DFT results

When tetragonal CHN in I4mm, tetragonal (external pressure of 1 GPa) is calculated with r2SCAN+D4, the cell volume per atom is 11.5 Å³ per atom.

When Ti2RuNi2Ag5 in P4/mmm is calculated with PET-OMat-S (machine-learned potential), the cell volume per atom is 15.6 Å³ per atom.

We ran rigid-ion Morse (force field) on CaMgZr2O6 in Pmn21, orthorhombic and found that its cell volume per atom is 12.3 Å³ per atom.

When InB4NP4 in R3m, rhombohedral is calculated with r²SCAN, the cell volume per atom is 12.9 Å³ per atom.

We ran PET-OMat-S (machine-learned potential) on Cr3Ti4 in I4/mmm and found that its cell volume per atom is 14.6 Å³ per atom.

When GaBi in I4/m is calculated with PET-OMat-S (machine-learned potential), the cell volume per atom is 27.2 Å³ per atom.

When Nb6Re7 in R-3m is calculated with GGA-PBEsol, the cell volume per atom is 16.4 Å³ per atom.

We ran Stillinger-Weber (force field) on Cd3Hg2Zn3S8 in P3m1, trigonal and found that its cell volume per atom is 22.9 Å³ per atom.

We ran DFT-LDA on LiC2Se2 in C2/m and found that its cell volume per atom is 18.8 Å³ per atom.

When CdZn3S4 in I-42m, tetragonal is calculated with r²SCAN, the cell volume per atom is 20.9 Å³ per atom.

When CaCu3PdZn2 in Fmm2, orthorhombic (+0.8% isotropic strain within the (001) plane) is calculated with GGA-PBEsol, the cell volume per atom is 15.0 Å³ per atom.

When MgYAu2 in Amm2 is calculated with HSE, the cell volume per atom is 22.0 Å³ per atom.